Simulation summary

Formula  Case  Functional  Remark  Core-level C 1s binding energy (from the vacuum level of the adsorbate-free surface, calibrated to one measured line) [eV]
a-SiO2 (4.1 OH/nm²)  C atom (in a molecule with no bond to the surface; bonded to H, 2 C and Hf; one of 10 alike) of intact adsorbed HfCp2Cl2, coverage 0.69 per nm²  r²SCAN ΔSCF on r²SCAN+rVV10 geometries  its lab check passed, but had no case like this; one small patch, and a learned potential made the glass; the surface is metastable, as it has a lower form  290.07